DFT results

Calculations on Pb6SeS5 in P-62m with DFT (r2SCAN) (remark: doubtful: the cell and its end members may not have kept one structure) yield an excess enthalpy over a mechanical mixture of P63/mmc PbS and P63/mmc PbSe of 3.207 meV per atom.